First-principles data

Q: What does PBE give for LiC (space group P-6m2, No. 187) (remark: doubtful: it includes the strain energy of another functional's geometry)?
A: The energy per atom referenced to the Immm structure is 1602 meV/atom.

Q: What does SevenNet-l3i5 (machine-learned potential) give for ordered Mg0.5Zn0.5SiO3 (space group R3, No. 146)?
A: The modulus of rigidity (Hill average) is 91.57 GPa, the Young's modulus (Voigt–Reuss–Hill average) is 235.9 GPa, the single-crystal elastic constant C11 is 398.2 GPa, the single-crystal elastic constant C12 is 151.4 GPa, the single-crystal elastic constant C13 is 74.03 GPa and the single-crystal elastic constant C33 is 308.9 GPa.